Computed values

Formula	Case	Method	Height between the outermost atoms [Å]	Mean outward shift of the defect site's first shell of neighbours [Å]	Largest shift of a host atom [Å]
germanium carbide (GeC)	neutral Ge vacancy defect (Vac_{Ge}) in a sheet, 32-atom cell	GGA-PBEsol	0.000	-0.058	0.058